HSE06 on r²SCAN geometries gives H interstitial at the As-core Lomer dislocation in GaAs (F-43m) (Burgers vector 1/2⟨110⟩, line along ⟨110⟩, glide plane (001), core structure: 5/7 ring, one defect per 16.0 Å of line) (remark: the same calculation in r2SCAN missed its lab check in Si; may be much too strong, as the cell's other dislocations add to the shear; includes the potential of a charged line, which depends on the cell; the crystal between the cell's cores is strongly sheared) a defect–dislocation binding energy at E_F = E_V + 0.28 eV, positive for attraction of 0.39 eV and a defect–dislocation binding energy at E_F = E_V + 0.69 eV, positive for attraction of 0.96 eV.
DFT (r2SCAN) gives Ge_Al substitutional defect at a 30° Shockley partial with Al core in AlSb (F-43m) (Burgers vector 1/6⟨112⟩, line along ⟨110⟩, glide plane (111), core structure: glide set, with its core atoms paired along the line, one defect per 17.5 Å of line) (remark: this method missed its lab check in Si; includes the potential of a charged line, which depends on the cell) a segregation energy to the dislocation for charge state +1, sign chosen so that positive means attraction of 0.92 eV.
RPBE on PBEsol geometries predicts that Re on Ta's site at the 1/2⟨111⟩ edge dislocation in Ta (Im-3m) (Burgers vector 1/2⟨111⟩, line along ⟨112⟩, glide plane (110), one defect per 8.0 Å of line) (remark: the same calculation in r2SCAN missed its lab check) has an E_b to the dislocation, positive if attractive of 0.11 eV.
r²SCAN on PBEsol geometries gives Mn on Ag's site at the 1/2⟨110⟩ edge dislocation in Ag (Fm-3m) (Burgers vector 1/2⟨110⟩, line along ⟨112⟩, glide plane (111), one defect per 9.9 Å of line) (remark: this method missed its lab check; only the best place tried, as it's hardly bound or is repelled) an E_b to the dislocation, positive if attractive of -0.01 eV.